Ce3U2O8N2 (space group No. 12) by r2SCAN+U -> E_f -3.24 eV atom⁻¹